Crystal & Symmetry & Method & Magnetization M [Bohr magnetons per atom] \\
\hline
NaU$_{3}$O$_{8}$ & P$\bar{6}$2m & r²SCAN+rVV10 & 0.00 \\